Na₂AgAsS₄ (Pmn2₁, #31)
functional: HSE06
remark: doubtful: it includes the strain energy of another functional's geometry
mixing enthalpy with respect to Pmn21 Ag₃AsS₄ and Pmn21 Na₃AsS₄: 7.250 meV per atom